{"formula": "Ni₁₆Nb₆Si₇ G phase", "xc": "r2SCAN meta-GGA", "theoretical band gap [eV]": 0.0}
{"formula": "C15H16O4", "sg": "P21", "xc": "HSE06 hybrid DFT", "theoretical band gap [eV]": 4.2}
{"formula": "Mn3FeIr12", "sg": "P4/mmm", "xc": "r2SCAN meta-GGA", "theoretical band gap [eV]": 0.0}
{"formula": "K2TlLaO4", "sg": "P2/m", "xc": "HSE06 hybrid DFT", "theoretical band gap [eV]": 2.3}
{"formula": "RuZnRbCl₆", "sg": "P312", "xc": "r2SCAN+rVV10", "theoretical band gap [eV]": 0.6}
{"formula": "Cs₂O₂Cl", "sg": "C2/m", "xc": "HSE06 hybrid DFT", "theoretical band gap [eV]": 2.5}
{"formula": "Rb₆I₂BrCl₂", "sg": "C2/m", "xc": "HSE06 hybrid DFT", "theoretical band gap [eV]": 0.0}
{"formula": "VZr₃Se₆", "sg": "R3̄", "xc": "HSE06 hybrid DFT", "theoretical band gap [eV]": 0.0}
{"formula": "Ba3SrNb2O9", "sg": "P-3m1", "xc": "GW (G0W0 from r2SCAN)", "theoretical band gap [eV]": 4.9}
{"formula": "Zn₉Cu₃Mg", "sg": "C2/m", "xc": "r2SCAN meta-GGA", "theoretical band gap [eV]": 0.0}
{"formula": "CeHBr₂", "sg": "P6₃/mmc", "xc": "HSE06 hybrid DFT", "theoretical band gap [eV]": 4.1}
{"formula": "InCr₄GeN₂", "sg": "P6̄m2", "xc": "r2SCAN meta-GGA", "theoretical band gap [eV]": 0.0}
{"formula": "YBe13", "sg": "Fm-3c", "xc": "r2SCAN meta-GGA", "theoretical band gap [eV]": 0.0}
{"formula": "KSnF3", "sg": "P-1", "xc": "HSE06 hybrid DFT", "theoretical band gap [eV]": 4.3}
{"formula": "Ru₂SrNaO₈", "sg": "I4̄", "xc": "HSE06 hybrid DFT", "theoretical band gap [eV]": 0.0}
{"formula": "CdBrF", "sg": "P2₁/m", "xc": "HSE06 hybrid DFT", "theoretical band gap [eV]": 3.8}